First-principles data

1. Rh3Se8 in #148, r2SCAN lattice parameters and atomic positions: DFT (PBEsol) mean Fermi velocity 4.03 ×10⁵ m/s
2. Ru3Sn7 in #229, r2SCAN lattice parameters and atomic positions: LAK mean Fermi velocity 4.15 ×10⁵ m/s
3. Y3Ir in Pnma, r2SCAN structure, axes c < a < b: DFT (PBEsol) mean Fermi velocity 1.75 ×10⁵ m/s
4. Ta5N6 in #193, r2SCAN lattice parameters and atomic positions: r2SCAN meta-GGA mean Fermi velocity 3.42 ×10⁵ m/s
5. Zr5Sb4 in #193, r2SCAN lattice parameters and atomic positions: LAK mean Fermi velocity 3.79 ×10⁵ m/s
6. Hf2Be17 in #166, r2SCAN lattice parameters and atomic positions: LAK mean Fermi velocity 6.92 ×10⁵ m/s
7. Ba5Pb3 in #140, r2SCAN lattice parameters and atomic positions: r²SCAN+SOC (remark: the structure isn't fully relaxed) mean Fermi velocity 2.68 ×10⁵ m/s
8. Pd5CdSe in #123, r2SCAN lattice parameters and atomic positions: HSE06 hybrid DFT mean Fermi velocity 5.99 ×10⁵ m/s
9. La2NiGa10 in #139, r2SCAN lattice parameters and atomic positions: r²SCAN+SOC mean Fermi velocity 6.82 ×10⁵ m/s
10. YPtGe in #62, relaxed using the r2SCAN functional, b the shortest axis and c the longest: DFT (PBEsol) mean Fermi velocity 5.49 ×10⁵ m/s
11. Ti2Pd3 in #63, crystal structure from r²SCAN, lattice constants ordered c < b < a: HSE06 hybrid DFT mean Fermi velocity 4.04 ×10⁵ m/s
12. SrPtIn2 in #63, at the r2SCAN equilibrium geometry, lattice constants ordered a < c < b: DFT (PBEsol) mean Fermi velocity 6.62 ×10⁵ m/s